Computed values

Crystal  Symmetry  System  Functional  Remark  Result
Al2CaTe4  Cccm  -  DFT-r2SCAN  -  heat of formation -0.94 eV atom⁻¹
ZnCu2Y2  Immm  -  OFR2  -  average DOS within approximately ±0.2 eV of the Fermi level 0.816 states/eV per atom
Sr4GeSI2  P2/m  -  r²SCAN+rVV10  doubtful: the gap is so narrow that the bands may be inverted  average electron effective mass 0.33 m_0
CuAu-ordered CuAlSe2  P-4m2  -0.8% uniaxial strain along [110]  r²SCAN+D3(BJ)  without LO-TO splitting  top zone-centre optical mode 380 cm⁻¹